DFT results

[DFT-r2SCAN] Ga3PAsSb (space group P3m1, no. 156), -2% strain applied along the [0001] axis: volume = 23.6 Å³ per atom
[DFT-r2SCAN] Cs3KRb2O6 (space group Imm2, no. 44), +2.4% biaxial strain in (001), no Poisson relaxation: hole mass (harmonic mean over directions) = 2.436 m_e, energy relative to the unstrained cell = 4.190 meV/atom, mean in-plane stress, positive in tension = 1.315 GPa
[PET-OMAD-S (machine-learned potential)] Hf3Zr2N4 (space group C2/m, no. 12): volume = 12.8 Å³ per atom
[DFT-r2SCAN] Sr3Al2In4 (space group C2/m, no. 12): volume = 29.2 Å³ per atom
[DFT-PBEsol] UAuCu4 (space group F-43m, no. 216), under uniaxial strain of +2.4% in the [001] direction, other dimensions fixed (remark: not the ground state): density of states within about 0.2 eV of the Fermi level = 1.841 states/eV per atom, spin polarisation near the Fermi level = 78.49 %, energy relative to the unstrained cell = 4.274 meV/atom, uniaxial stress, positive in tension = 4.331 GPa
[DFT-HSE06] BaTiPb2O6 (space group F-43m, no. 216): volume = 13.7 Å³ per atom
[MACE-MPA-0 (machine-learned potential)] Cd2SnS3 (space group C2/c, no. 15): shear modulus (Hill average) = 25.24 GPa, Young's modulus (Hill average) = 66.78 GPa, highest zone-centre vibration of the computed cell = 236.1 cm⁻¹, energy relative to the Immm order = -2.443 meV/atom, Poisson's ratio (Hill average) = 0.323, longitudinal speed of sound in a polycrystal = 4.205 km/s
[r2SCAN+D3(BJ)] silicon(IV) fluoride (space group C2/c, no. 15): calculated band gap = 8.91 eV
[DFT-PBEsol] C3Si3N8 (space group P-6, no. 174): volume = 8.2 Å³ per atom
[rSCAN] In3Al3As4Sb2 (space group Cm, no. 8) (remark: doubtful: it includes the strain energy of another functional's geometry): energy of formation = -0.38 eV per atom
[DFT-PBEsol] MnNi5Cu6 (space group Immm, no. 71): density of states within about 0.4 eV of the Fermi level = 1.020 states/eV per atom, spin polarisation near the Fermi level = -14.63 %, largest spin moment on one atom = 3.387 μB
[SOGGA] PdAgSn (space group P4/nmm, no. 129): energy of formation = -0.28 eV per atom
[DFT-r2SCAN] Ca2MnBiO6 (space group C2/m, no. 12), -1.6% strain applied along the [010] axis: net moment = 0.32 μB per atom
[DFT-r2SCAN] Ca2PtO4 (space group Cmmm, no. 65): volume = 14.5 Å³ per atom
[N12] VCo3Ni2 (space group C2/m, no. 12): density of states within about 0.2 eV of the Fermi level = 1.294 states/eV per atom, spin polarisation near the Fermi level = -34.97 %, largest spin moment on one atom = 0.940 μB
[optB88-vdW] Ag4Co (space group Ibam, no. 72), -0.75% strain applied along the [100] axis: calculated band gap = 0.00 eV